Calculated properties

| formula | space group | case | functional | remark | change in rigid work of separation per B atom relative to the pure crystal [eV] | ideal cleavage strength (rigid separation, estimated at the opening where the r2SCAN stress peaks) [GPa] | relative change in cohesive strength vs. the pure crystal (estimated at the r2SCAN peak-stress separation) [%] |
|---|---|---|---|---|---|---|---|
| titanium mononitride | Fm-3m | cleavage fracture on a (100) plane decorated with B_N substitutional defects, B at 2.79 atoms per nm² = 1 per 4 primitive cells of the plane, no net charge, fracture between atomic planes spaced 2.12 Å, Ti+N-terminated on both sides | RPBE on rescaled r²SCAN geometries | not checked against measurements | 0.24 | 26.7 | -0.9 |